DFT results

Task: estimate the SevenNet-l3i5 (machine-learned potential) result for Ag2SiO3 (P212121) (+1.5% biaxial strain in the (001) plane).
Answer: energy relative to the unstrained structure 1.266 meV/atom and mean in-plane normal stress in the tension-positive convention 0.965 GPa

Q: What does MACE-MPA-0 (machine-learned potential) give for MgLaNi2In2 (P-3m1)?
A: The isotropic shear modulus μ (Hill approximation) is 27.33 GPa, the VRH Young's modulus is 71.83 GPa, the C11 is 117.7 GPa, the C12 is 70.45 GPa, the C13 is 34.90 GPa and the C33 is 85.21 GPa.

Task: estimate the LDA result for Au2AgCu2Ga2 (C2/m).
Answer: D(E) averaged from about 0.2 eV below to about 0.2 eV above EF 0.257 states/eV per atom

Task: estimate the r2SCAN+D3(BJ) result for C2I4O2Pt2 (C2/c) (+1.6% biaxial strain in the (010) plane, other dimensions held).
Answer: average nearest-neighbor distance ⟨dNN⟩ 1.880 angstrom, shortest O nearest-neighbour distance 1.137 angstrom and longest O–neighbour distance in the first coordination sphere 1.137 angstrom